According to PBEsol ΔSCF on r2SCAN+rVV10 geometries, an F atom (in F5Mo; bonded to Mo, and to Ti of the surface; one of 2 alike) of reacted MoF6 (split into F5Mo (on O and Ti) and F (on Ti)) on bare (101) surface of anatase TiO2 (coverage 0.86 per nm²) (remark: its lab check passed, but had no case like this; other products may be lower) has a F 1s binding energy (referenced to the vacuum level of the adsorbate-free surface, calibrated to one measured line) of 690.75 eV.
At the HSE06 ΔSCF on r2SCAN+rVV10 geometries level, an F atom (in CF2; bonded to C; one of 2 alike) of reacted CF2 (turned into CHF2O (with OH from the slab, on Si)) on α-quartz SiO2(0001) with 9.7 geminal silanols per nm² (coverage 0.70 per nm²) (remark: its lab check passed, but had no case like this; other products may be lower) shows a F 1s binding energy (referenced to the vacuum level of the adsorbate-free surface, calibrated to one measured line) of 692.39 eV.